Calculated properties

[r2SCAN+rVV10] OH-covered amorphous SiO2 (4.1 nm⁻²), etch step (*O)3Si(OH) + HF(g) + HF(g) → (*O)2SiF(OH) + *OH + HF(g) (HF breaking the Si-O back bond, with a second HF as the proton's relay), Si site with initial Si–O bond lengths of 1.60, 1.63, 1.64 and 1.64 Å, cell area 1.45 nm² (remark: not checked against measurements; one patch of a glass that a learned potential made; one site of one small amorphous model; the surface is metastable, as it has a lower form): joint adsorption energy of both molecules prior to reaction, with negative values for bound states = -1.30 eV